At the vdW-DF level, Hg on the Zn site (Hg_Zn) (next to 1 Pd and 9 Zn) in LaPdZn11 (space group #2) (on 1 of 22 sublattice sites) (remark: doubtful: it includes the strain energy of another functional's geometry) shows a substitution energy of 0.38 eV.